Computed values

At the DFT (r2SCAN) level, the neutral point defect V(Zn) (next to 4 Te) in Hg3Zn2SeTe4 [#44] (relative to the pure elements, supercell of 30 atoms) shows an E_form of 2.35 eV.
According to DFT (r2SCAN), the neutral point defect V(Y) in Y3ScO [#221] (relative to the pure elements, supercell of 35 atoms) has an E_form of 2.01 eV.
According to DFT-PBEsol, the neutral point defect Ga(Rh) (next to 2 Ga, 2 Pt and 8 Rh) in Rh6PtGa [#12] (relative to the pure elements, supercell of 32 atoms) has an E_form of -1.03 eV.
At the MACE-MPA-0+D3(BJ) (machine-learned potential) level, a neutral As vacancy (site 4 of 5) in GaAl7P3As5 [Pm] (32-atom cell, from the pure elements) shows an E_form of 3.39 eV.
According to SevenNet-0 (machine-learned potential), the neutral point defect V(Cs) in Cs2UBr6 (cesium hexabromouranate(IV)) [#225] (relative to the pure elements, supercell of 36 atoms) has an E_form of 2.57 eV.
At the PET-OMat-S (machine-learned potential) level, the neutral point defect V(Zn) in LaZnPS [#166] (relative to the pure elements, supercell of 32 atoms) shows an E_form of 2.15 eV.
According to r2SCAN+SOC, the neutral point defect V(Al) (site 1 of 5) in Ba2MgAl7 [#115] (relative to the pure elements, supercell of 30 atoms) (remark: doubtful: it includes the strain energy of another functional's geometry) has an E_form of 2.21 eV.
According to TM, the neutral point defect V(Ga) (site 3 of 3) in Ca4MgGa3 [#123] (relative to the pure elements, supercell of 32 atoms) (remark: doubtful: it includes the strain energy of another functional's geometry) has an E_form of 1.09 eV.
At the PET-OMat-S+D3(BJ) (machine-learned potential) level, the neutral point defect S(Te) (site 1 of 2) in TeS [#19] (sulfur-rich, 32 atoms/cell) shows an E_form of 0.04 eV.
According to r2SCAN+D3(BJ)-ATM, the neutral point defect V(Sc) (site 2 of 2) in Sc2GeSe4 [#160] (relative to the pure elements, supercell of 28 atoms) (remark: doubtful: it includes the strain energy of another functional's geometry) has an E_form of 4.82 eV.
At the DFT (r2SCAN) level, the neutral point defect Te(Ge) in AgCuHgGeTe4 [#82] (relative to the pure elements, supercell of 32 atoms) shows an E_form of 1.46 eV.
At the DFT-PBEsol level, the neutral point defect V(Ta) (6-fold site) in MgTiTa2O8 [#5] (relative to the pure elements, supercell of 24 atoms) shows an E_form of 16.23 eV.
According to mBEEF, the neutral point defect Si(Ge) (site 6 of 8) in SnSiGe2 [#1] (relative to the pure elements, supercell of 32 atoms) (remark: doubtful: it includes the strain energy of another functional's geometry) has an E_form of 0.11 eV.
At the DFT-PBEsol level, the neutral point defect As(Sb) in K2Hg2AsSb [#156] (relative to the pure elements, supercell of 24 atoms) shows an E_form of -0.07 eV.
At the MACE-MPA-0 (machine-learned potential) level, a neutral Y interstitial in Y2TaNbSi2 [P-4m2] (24-atom cell, from the pure elements) shows an E_form of 3.99 eV.
According to hybrid DFT (HSE06), the neutral point defect Ca(Ga) in CaV2Ga4 [#139] (relative to the pure elements, supercell of 28 atoms) (remark: doubtful: it includes the strain energy of another functional's geometry) has an E_form of 3.65 eV.
According to mBEEF, a neutral Pt vacancy (site 5 of 5) in NbMnPt14 [P4/mmm] (32-atom cell, from the pure elements) (remark: doubtful: it includes the strain energy of another functional's geometry) has an E_form of 1.62 eV.
According to DFT (r2SCAN), a neutral C vacancy in HgZnC4N4Se4 [P1] (28-atom cell, from the pure elements) (remark: doubtful: it relaxed to a cell whose proportions differ from the given one's by over 8%) has an E_form of 2.06 eV.
According to SevenNet-0 (machine-learned potential), the neutral point defect Te(Se) (site 2 of 4) in HfZrSe2Te2 [#156] (relative to the pure elements, supercell of 48 atoms) (remark: doubtful: it includes the strain energy of another functional's geometry) has an E_form of 0.69 eV.
At the r2SCAN+rVV10+SOC level, a neutral Zn-on-Hg antisite (site 1 of 2) in CdHgZnTe3 [P3m1] (36-atom cell, from the pure elements) (remark: doubtful: it includes the strain energy of another functional's geometry) shows an E_form of -0.59 eV.
At the DFT-PBEsol level, a neutral Ca vacancy in CaYPd4Ga2 [P-6m2] (32-atom cell, from the pure elements) shows an E_form of 3.39 eV.
At the vdW-DF level, the neutral point defect V(Li) in LiGaO2 (lithium gallate) [#122] (relative to the pure elements, supercell of 32 atoms) (remark: doubtful: it includes the strain energy of another functional's geometry) shows an E_form of 5.34 eV.
At the r2SCAN+rVV10 level, a neutral Pt vacancy (site 3 of 5) in MnPt14Pd [P4/mmm] (32-atom cell, from the pure elements) shows an E_form of 1.35 eV.
According to PET-OMat-S (machine-learned potential), the neutral point defect V(Ti) (site 3 of 3) in Ti3Ir4In [#123] (relative to the pure elements, supercell of 32 atoms) has an E_form of 2.98 eV.
At the r2SCAN+SOC level, the neutral point defect Ba(i) in BaPdP [#187] (relative to the pure elements, supercell of 24 atoms) (remark: doubtful: it includes the strain energy of another functional's geometry) shows an E_form of 2.49 eV.
According to hybrid DFT (HSE06), the neutral point defect S(i) in CdSb6S8I4 [#2] (relative to the pure elements, supercell of 38 atoms) (remark: doubtful: it includes the strain energy of another functional's geometry) has an E_form of 0.97 eV.
According to WC, the neutral point defect V(Pb) (site 3 of 3) in Pb3Sn2Se4Te [#8] (relative to the pure elements, supercell of 30 atoms) (remark: doubtful: it includes the strain energy of another functional's geometry) has an E_form of 1.67 eV.
According to optB88-vdW, the neutral point defect H(i) in InAl7PAs7 [#8] (relative to the pure elements, supercell of 32 atoms) (remark: doubtful: it includes the strain energy of another functional's geometry) has an E_form of 2.01 eV.
At the PET-OMat-S (machine-learned potential) level, the neutral point defect Ti(Fe) in TiFe4Zn [#216] (relative to the pure elements, supercell of 24 atoms) shows an E_form of 0.51 eV.
According to mBEEF, the neutral point defect V(N) in NbMo3C2N2 [#187] (relative to the pure elements, supercell of 32 atoms) (remark: doubtful: it includes the strain energy of another functional's geometry) has an E_form of 2.99 eV.
At the OFR2 level, the neutral point defect Sn(Hf) (site 2 of 3) in Hf5C3Sn2 [#2] (relative to the pure elements, supercell of 30 atoms) (remark: doubtful: it includes the strain energy of another functional's geometry) shows an E_form of 4.41 eV.
According to r2SCAN+SOC, the neutral point defect V(Pd) (next to 1 Al, 6 Pd and 7 Sc) in Sc2Pd3Al [#164] (relative to the pure elements, supercell of 48 atoms) (remark: doubtful: it includes the strain energy of another functional's geometry) has an E_form of 1.99 eV.